{"compound": "KTlCdZrS4", "space_group": "I222, orthorhombic", "method": "GGA-PBEsol", "m_e* [m₀]": 0.75}
{"compound": "MgZn6S6Se", "space_group": "R3m", "system": "+1% biaxial strain in the (0001) plane", "method": "GGA-PBEsol", "m_e* [m₀]": 0.16}
{"compound": "SnBrI", "space_group": "Pnma, orthorhombic", "system": "+1% biaxial strain parallel to (001)", "method": "r²SCAN+rVV10", "m_e* [m₀]": 0.44}
{"compound": "manganese(II) dicyanamide", "space_group": "P4_2/mnm, tetragonal", "method": "SCAN+rVV10", "remark": "not the ground state", "m_e* [m₀]": 1.22}